Simulation summary

In3AsS3 (Cm, No. 8)
functional: r2SCAN
enthalpy of formation: -0.60 eV atom⁻¹

MgSnAsP (I212121), Ga on Sn's site
functional: r2SCAN+rVV10, against HSE06's band edges
donor CTL below the CB minimum: 1.60 eV
defect acceptor level above the valence band edge: 0.11 eV
distance of the deepest charge transition level from the closer band edge: 0.11 eV

YAu4Si2 (Cmmm, No. 65), (010) facet
functional: r2SCAN
surface energy γ: 0.91 J m⁻²

Ba5Nb5O17 (Immm, No. 71)
functional: PBEsol
incompressibility: 107 GPa